Calculated properties

compound; space group; system; method; result
Ta2Ni3Se8; Pbam; temperature: 300, carriers: holes, doping: 19; DFT (r2SCAN); "p-type power factor anisotropy at room temperature (AMSET, best-axis peak over worst-axis value at the same doping) 11.1; maximum p-type thermoelectric figure of merit at room temperature (assumed κ_L) 0.40; deformation potential constant for holes 1.3 eV; ion-clamped dielectric constant passed to AMSET 14.5; low-frequency dielectric constant used as input to AMSET 16.3; effective polar-optical-phonon (POP) energy 17 meV"
PbHfS3; Pnma; temperature: 300, carriers: holes, doping: 19; DFT (r2SCAN); "p-type power factor anisotropy at room temperature (AMSET, best-axis peak over worst-axis value at the same doping) 29.3; maximum p-type thermoelectric figure of merit at room temperature (assumed κ_L) 0.10; deformation potential constant for holes 1.8 eV; ion-clamped dielectric constant passed to AMSET 8.1"
Rb2TiTeO6; R3; temperature: 300, carriers: holes, doping: 19; DFT (r2SCAN); "p-type power factor anisotropy at room temperature (AMSET, best-axis peak over worst-axis value at the same doping) 1.1; maximum p-type thermoelectric figure of merit at room temperature (assumed κ_L) 0.09; deformation potential constant for holes 2.2 eV; ion-clamped dielectric constant passed to AMSET 3.4; low-frequency dielectric constant used as input to AMSET 9.6; effective polar-optical-phonon (POP) energy 45 meV"
W7MoSe16; P-6m2; -; AMSET without the carriers' screening of phonons (r²SCAN's bands fitted to HSE06's, with spin-orbit coupling); "p-type power factor anisotropy at room temperature (AMSET, best-axis peak over worst-axis value at the same doping) 5.4; (S²σ)_max for hole doping along the highest-PF axis (AMSET, T = 300 K) 46.0 μW/(cm K²); AMSET electrical conductivity at room temperature for a hole concentration of 10¹⁹ cm⁻³ 212 S/cm; μ_p from AMSET at room temperature and 10¹⁹ holes/cm³ 133 cm²/Vs"